Simulation summary

r2SCAN on HSE06 geometries run on diamond cubic Si (Fd-3m), C on Si's site next to interstitial C, charge -1, spin 1/2, about C2v symmetry, nucleus: Si with 1 C at 1.85 Å and 3 Si at 2.34 to 2.43 Å, 2.77 Å from the atom with the most spin, mean of 2 alike (remark: the isotropic part lacks core polarization) finished: isotropic ²⁹Si hyperfine coupling a = -126 MHz, axial ²⁹Si hyperfine coupling b (A∥ = a + 2b) = -5.11 MHz